Computed values

## In3Te4 (space group R-3m), r2SCAN structure
PBEsol + Boltzmann transport with a constant mean free path results
remark: the same calculation in r2SCAN missed its lab check; without dispersion, so weakly bound layers or chains may lie too far apart; so anisotropic that a polycrystal's value can lie far from the mean
low-field ordinary Hall constant at 295 K for a field applied along the a direction (positive if hole-like): -28.3 ×10⁻¹⁰ m³/C
ordinary weak-field Hall coefficient at 295 K with the field along the c axis (negative for electron-like carriers): -14.6 ×10⁻¹⁰ m³/C
orientation-averaged normal Hall coefficient at 295 K (low field, negative for n-type conduction): -23.7 ×10⁻¹⁰ m³/C

## YIrGe2 (space group #71), r2SCAN-relaxed structure, a < b < c
HSE06 + Boltzmann transport with a constant relaxation time results
remark: the same calculation in r2SCAN missed its lab check on Hall coefficients for a constant mean free path; so anisotropic that a polycrystal's value can lie far from the mean
low-field ordinary Hall constant at 295 K for a field applied along the a direction (positive if hole-like): -18.9 ×10⁻¹⁰ m³/C
ordinary Hall coefficient R_0 at 295 K in a weak field parallel to b (negative for electron-like carriers): 4.59 ×10⁻¹⁰ m³/C
ordinary weak-field Hall coefficient at 295 K with the field along the c axis (negative for electron-like carriers): 3.87 ×10⁻¹⁰ m³/C
orientation-averaged normal Hall coefficient at 295 K (low field, negative for n-type conduction): -3.49 ×10⁻¹⁰ m³/C

## B20 CoSi (space group #198)
r2SCAN + Boltzmann transport with electron-phonon scattering results
remark: this method missed its lab check on Hall coefficients for a constant mean free path
ordinary Hall coefficient R_0 in the weak-field limit at 295 K (negative for electron-like carriers): -159 ×10⁻¹⁰ m³/C
lattice-scattering-limited Hall mobility at 295 K: 220 cm2/V·s

## Na (space group P63/mmc), r2SCAN structure
PBEsol + Boltzmann transport with a constant mean free path results
remark: the same calculation in r2SCAN missed its lab check
low-field ordinary Hall constant at 295 K for a field applied along the a direction (positive if hole-like): -2.35 ×10⁻¹⁰ m³/C
ordinary weak-field Hall coefficient at 295 K with the field along the c axis (negative for electron-like carriers): -2.35 ×10⁻¹⁰ m³/C
orientation-averaged normal Hall coefficient at 295 K (low field, negative for n-type conduction): -2.35 ×10⁻¹⁰ m³/C

## LuNiB4 (space group #55), after r2SCAN structural relaxation, unit cell with c < a < b
HSE06 + Boltzmann transport with a constant relaxation time results
remark: the same calculation in r2SCAN missed its lab check on Hall coefficients for a constant mean free path; the mean Hall coefficient's sign depends on the scattering that is assumed; so anisotropic that a polycrystal's value can lie far from the mean
low-field ordinary Hall constant at 295 K for a field applied along the a direction (positive if hole-like): 1.04 ×10⁻¹⁰ m³/C
ordinary Hall coefficient R_0 at 295 K in a weak field parallel to b (negative for electron-like carriers): 0.314 ×10⁻¹⁰ m³/C
ordinary weak-field Hall coefficient at 295 K with the field along the c axis (negative for electron-like carriers): 4.34 ×10⁻¹⁰ m³/C
orientation-averaged normal Hall coefficient at 295 K (low field, negative for n-type conduction): 1.90 ×10⁻¹⁰ m³/C

## L12 Zr3Al, after r2SCAN structural relaxation
LAK + Boltzmann transport with a constant relaxation time results
remark: the same calculation in r2SCAN missed its lab check on Hall coefficients for a constant mean free path; the mean Hall coefficient's sign depends on the scattering that is assumed
ordinary Hall coefficient R_0 in the weak-field limit at 295 K (negative for electron-like carriers): 1.90 ×10⁻¹⁰ m³/C

## Y3Ir (space group #62), after r2SCAN structural relaxation, unit cell with c < a < b
HSE06 + Boltzmann transport with a constant relaxation time results
remark: the same calculation in r2SCAN missed its lab check on Hall coefficients for a constant mean free path; a component's sign depends on the scattering that is assumed
low-field ordinary Hall constant at 295 K for a field applied along the a direction (positive if hole-like): 5.64 ×10⁻¹⁰ m³/C
ordinary Hall coefficient R_0 at 295 K in a weak field parallel to b (negative for electron-like carriers): 0.249 ×10⁻¹⁰ m³/C
ordinary weak-field Hall coefficient at 295 K with the field along the c axis (negative for electron-like carriers): 17.8 ×10⁻¹⁰ m³/C
orientation-averaged normal Hall coefficient at 295 K (low field, negative for n-type conduction): 7.89 ×10⁻¹⁰ m³/C

## LaNi9Si2 (space group #141), after r2SCAN structural relaxation
LAK + Boltzmann transport with a constant relaxation time results
remark: the same calculation in r2SCAN missed its lab check on Hall coefficients for a constant mean free path; so anisotropic that a polycrystal's value can lie far from the mean
low-field ordinary Hall constant at 295 K for a field applied along the a direction (positive if hole-like): 1.44 ×10⁻¹⁰ m³/C
ordinary weak-field Hall coefficient at 295 K with the field along the c axis (negative for electron-like carriers): -4.13 ×10⁻¹⁰ m³/C
orientation-averaged normal Hall coefficient at 295 K (low field, negative for n-type conduction): -0.415 ×10⁻¹⁰ m³/C

## SrIn2 (space group #194), after r2SCAN structural relaxation
r2SCAN + spin-orbit coupling + Boltzmann transport with a constant relaxation time results
remark: the same calculation in r2SCAN missed its lab check on Hall coefficients for a constant mean free path; the mean Hall coefficient's sign depends on the scattering that is assumed; may not be converged; so anisotropic that a polycrystal's value can lie far from the mean
low-field ordinary Hall constant at 295 K for a field applied along the a direction (positive if hole-like): 45.5 ×10⁻¹⁰ m³/C
ordinary weak-field Hall coefficient at 295 K with the field along the c axis (negative for electron-like carriers): -30.8 ×10⁻¹⁰ m³/C
orientation-averaged normal Hall coefficient at 295 K (low field, negative for n-type conduction): 20.0 ×10⁻¹⁰ m³/C

## Mg2Cu (space group #70), r2SCAN-relaxed structure, a < b < c
r2SCAN + Boltzmann transport with a constant relaxation time results
remark: this method missed its lab check on Hall coefficients for a constant mean free path
low-field ordinary Hall constant at 295 K for a field applied along the a direction (positive if hole-like): 0.299 ×10⁻¹⁰ m³/C
ordinary Hall coefficient R_0 at 295 K in a weak field parallel to b (negative for electron-like carriers): 0.189 ×10⁻¹⁰ m³/C
ordinary weak-field Hall coefficient at 295 K with the field along the c axis (negative for electron-like carriers): -2.18 ×10⁻¹⁰ m³/C
orientation-averaged normal Hall coefficient at 295 K (low field, negative for n-type conduction): -0.563 ×10⁻¹⁰ m³/C

## Au2HfAl (space group #225), after r2SCAN structural relaxation
PBEsol + Boltzmann transport with a constant relaxation time results
remark: the same calculation in r2SCAN missed its lab check on Hall coefficients for a constant mean free path; the lattice has imaginary phonons at 295 K in one or more functionals
ordinary Hall coefficient R_0 in the weak-field limit at 295 K (negative for electron-like carriers): -3.72 ×10⁻¹⁰ m³/C

## Nb2Se3 (space group #11), at the r2SCAN equilibrium geometry, lattice constants ordered b < a < c
r2SCAN + spin-orbit coupling + Boltzmann transport with a constant mean free path results
remark: the same calculation in r2SCAN missed its lab check; a component's sign depends on the scattering that is assumed; so anisotropic that a polycrystal's value can lie far from the mean
orientation-averaged normal Hall coefficient at 295 K (low field, negative for n-type conduction): 1.82 ×10⁻¹⁰ m³/C